Simulation summary

C4H3Cl2NS (space group P21/c, monoclinic); MS2; hole mass (harmonic mean over directions): 2.949 m_e
LaCu2BiO2Se2 (space group P4mm, tetragonal); PBEsol+U (remark: doubtful: the gap is so narrow that the bands may be inverted); hole mass (harmonic mean over directions): 0.991 m_e